## LuAuO$_2$ (R$\bar{3}$m)
r2SCAN meta-GGA results
net magnetic moment μ: 0.00 Bohr magnetons per atom

## LuTeCl (Cmcm)
HSE06+D3 results
net magnetic moment μ: 0.00 Bohr magnetons per atom